Calculated properties

Within PBE0-D3(BJ)/SMD//B3LYP-D4, the aqueous cleavage of the B-O bond of B(OH)2-OPO(OH)2 (a cluster model of borophosphosilicate glass) by F⁻ (3 added explicit waters, c(etchant) = 1 mol/L, along the associative path) (remark: this method missed its lab check) is found to have a Gibbs energy barrier at 25 °C (largest rise from the reactants or any minimum reached first) of 35.0 kJ/mol and a log10 of the Eyring rate per bond in s⁻¹ (25 °C, 1 mol/L of etchant) of 6.7.
Within optB88-vdW//rev-vdW-DF2, Mo(CO)2* → Mo(CO)* + CO* on Mo(111) (remark: this method puts whole depositions too far uphill) is found to have a reaction energy (each species adsorbed separately) of 0.12 eV.